Task: estimate the r2SCAN+rVV10 result for the reaction [C4H7O]* + HfCp(NMe2)3 → NMe2* + [C4H7O]Hf(C5H5)(NMe2)2* (HfCp(NMe2)3 = (cyclopentadienyl)tris(dimethylamido)hafnium) at a full inhibitor layer of butanal (bound by butanal → C4H7O* + ½ H2; 3.8 per nm²) on bare ruthenium(0001) (1.57 nm² surface unit cell) (remark: an unconfirmed saddle).
Answer: dTS(Hf–O), reacting atoms 2.86 Å, dTS(Hf–N), reacting atoms 2.43 Å and dTS(N–Ru), reacting atoms 2.47 Å